DFT results

[r2SCAN meta-GGA] Rb2SeI6 (space group Fm-3m, no. 225): incompressibility = 12 GPa